{"formula": "orthorhombic Mg-Pd-Zn compound MgPd6Zn5(010) surface", "sg": "Cmmm, no. 65", "case": "d_slab = 6.1 Å", "xc": "HSE06", "density of states within about 0.2 eV of the Fermi level [states/eV per atom]": 0.372}
{"formula": "BaPdAs", "sg": "P-6m2", "case": "(11-20) surface, 4.3 Å film", "xc": "HISS", "remark": "doubtful", "density of states within about 0.2 eV of the Fermi level [states/eV per atom]": 0.648}
{"formula": "rhombohedral Ba-Pt-Al compound Ba2Pt2Al", "sg": "R-3m, no. 166", "xc": "LDA", "density of states within about 0.2 eV of the Fermi level [states/eV per atom]": 0.697}
{"formula": "CaZnGa3", "sg": "I-4m2", "xc": "LDA", "density of states within about 0.2 eV of the Fermi level [states/eV per atom]": 0.209}
{"formula": "orthorhombic Sn2SbSe4(100) surface", "sg": "Fdd2, no. 43", "case": "d_slab = 6.9 Å", "xc": "rMS-RPBEl", "density of states within about 0.2 eV of the Fermi level [states/eV per atom]": 0.373}
{"formula": "tetragonal Ti-Ta-Mo compound TiTa4Mo5", "sg": "P4/mmm, no. 123", "xc": "HISS", "density of states within about 0.2 eV of the Fermi level [states/eV per atom]": 0.814}
{"formula": "orthorhombic Ca-Ni-Zn compound Ca2Ni2Zn(100) surface", "sg": "Immm, no. 71", "case": "d_slab = 8.2 Å", "xc": "PBEsol", "density of states within about 0.2 eV of the Fermi level [states/eV per atom]": 0.563}
{"formula": "orthorhombic La-Ru-In compound LaRuIn4(001) surface", "sg": "Pmma, no. 51", "case": "d_slab = 7.4 Å", "xc": "PBEsol", "density of states within about 0.2 eV of the Fermi level [states/eV per atom]": 0.773}
{"formula": "tetragonal calcium yttrium selenide Ca4YSe5", "sg": "I4/mmm, no. 139", "xc": "HISS", "density of states within about 0.2 eV of the Fermi level [states/eV per atom]": 0.143}
{"formula": "trigonal Ti4CP2N(11-20) surface", "sg": "P-3m1, no. 164", "case": "d_slab = 4.7 Å", "xc": "LDA", "density of states within about 0.2 eV of the Fermi level [states/eV per atom]": 0.532}
{"formula": "TiRuRhZn", "sg": "F-43m", "case": "(110) surface, 4.3 Å film", "xc": "PBEsol", "density of states within about 0.2 eV of the Fermi level [states/eV per atom]": 0.992}
{"formula": "V3W6Cr2", "sg": "C2/m", "case": "(110) surface, 4.2 Å film", "xc": "r²SCAN", "density of states within about 0.2 eV of the Fermi level [states/eV per atom]": 1.151}
{"formula": "orthorhombic scandium cobalt silicide Sc2Co2Si(100) surface", "sg": "Immm, no. 71", "case": "d_slab = 5.6 Å", "xc": "PBEsol", "density of states within about 0.2 eV of the Fermi level [states/eV per atom]": 0.911}
{"formula": "tetragonal Ta-Pd compound TaPd8(100) surface", "sg": "I4/mmm, no. 139", "case": "d_slab = 8.2 Å", "xc": "BLYP", "density of states within about 0.2 eV of the Fermi level [states/eV per atom]": 0.971}
{"formula": "hexagonal Pd6Ge2As(10-10) surface", "sg": "P-62m, no. 189", "case": "d_slab = 11.9 Å", "xc": "r²SCAN", "density of states within about 0.2 eV of the Fermi level [states/eV per atom]": 0.280}
{"formula": "tetragonal Ti-Rh compound Ti2Rh(001) surface", "sg": "I4/mmm, no. 139", "case": "d_slab = 19.4 Å", "xc": "r²SCAN-L", "density of states within about 0.2 eV of the Fermi level [states/eV per atom]": 1.044}